crystal & space group & system & functional & remark & result \\
\hline
triclinic InGa3AlSb5 & P1 & neutral Al_Ga defect (site 1 of 3), pure-element reservoirs, 30-atom supercell & PET-MAD-S 1.6 (machine-learned potential) & - & formation enthalpy -0.07 eV \\
1T-PtSe2 & P-3m1 & Sb substituting for Pt, 1 in 9 & HSE06+D3(BJ) & doubtful: it includes the strain energy of another functional's geometry & ΔE_sub 1.28 eV \\
Na2TlBiI6 & R3 & neutral Na vacancy (site 1 of 2), 30-atom cell, from the pure elements & r2SCAN & - & formation enthalpy 3.58 eV \\
Ba6Ag5Ga & C2/m & Zn substituting for Ag (site 3 of 3), 1 in 10 & r2SCAN & - & mean density of states in a window of roughly ±0.4 eV centred on EF 0.763 states/eV per atom \\
orthorhombic NaCNS & Pnma & (010) facet, 10.0 Å thick film & r2SCAN & - & EA 1.26 eV \\
rhombohedral Cr2TiZr2N5 & R3m & neutral V_Cr defect (site 1 of 2), supercell of 40 atoms & PBEsol & not the ground state & mean density of states in a window of roughly ±0.4 eV centred on EF 0.308 states/eV per atom; electron spin polarization in an energy window around EF -22.30 %; total spin moment ms of the cell 12.75 μ_B; largest single-site spin moment (m_max) 1.977 μ_B \\
orthorhombic Au8CuIn2 & Immm & - & PBEsol & - & computed band gap 0.00 eV \\
plattnerite (PbO2) & - & (110) facet, 7.1 Å thick film & optB88-vdW & - & surface energy per unit area 0.78 J/m² \\
CdSn4Te5 & I4 & (110) surface, 13.9 Å film & TASK & - & EA 3.77 eV \\
monoclinic KGeF2Cl & P2_1/m & - & HSE06 & - & computed band gap 4.29 eV \\
cubic Ba2P & Fd-3m & (001) facet, 6.6 Å thick film & WC & - & workfunction 0.61 eV \\
tetragonal BaCaSb & P4/nmm & (100) facet, 12.3 Å thick film & PBEsol & - & surface energy per unit area 0.50 J/m² \\
rhombohedral SrAl & R-3m & (11-20) facet, 4.5 Å thick film & LDA & - & mean density of states in a window of roughly ±0.2 eV centred on EF 1.134 states/eV per atom \\
W2Mo & Cmcm & (001) surface, 8.9 Å film & LDA & - & computed band gap 0.00 eV \\
tetragonal ordered Si1.5Ge0.5C & P-4m2 & neutral F_i defect, pure-element reservoirs, 48-atom supercell & LDA & doubtful: it includes the strain energy of another functional's geometry & formation enthalpy -2.28 eV \\
zircon LuVO4 & - & (100) facet, 7.0 Å thick film & HISS+SOC & doubtful: it includes the strain energy of another functional's geometry & surface energy per unit area 0.61 J/m² \\
orthorhombic Ge3C & Imm2 & - & LDA & - & formation enthalpy 0.44 eV/atom \\
FePd2Cu & I4/mmm & (100) surface, 9.7 Å film & PET-OMat-S (machine-learned potential) & - & surface energy per unit area 1.67 J/m² \\
orthorhombic RbCu2I3 & Pnma & - & HSE12s & - & computed Eg^dir 3.653 eV \\
monoclinic NaVO2F2 & P2_1 & Ti_V defect, 1 out of 4 & DD-RSH-CAM & - & computed largest Eg near the Fermi energy 6.288 eV; computed electronic gap between occupied and empty levels 6.288 eV; total spin moment ms of the cell 1 μ_B; largest single-site spin moment (m_max) 0.855 μ_B \\
tetragonal LaAg2Si2 & I4/mmm & (100) facet, 6.4 Å thick film & r2SCAN & - & workfunction 3.89 eV \\
hexagonal LaPd2Al3 & P6/mmm & neutral V_Al defect, supercell of 36 atoms & r2SCAN & - & mean density of states in a window of roughly ±0.4 eV centred on EF 0.471 states/eV per atom \\
tetragonal In2GaAsSb2 & I-4m2 & (100) facet, 6.6 Å thick film & HISS+SOC & - & valence band maximum below the vacuum level 5.08 eV \\
Ta5Pt3 & Cmmm & - & r2SCAN & - & mean density of states in a window of roughly ±0.4 eV centred on EF 0.708 states/eV per atom \\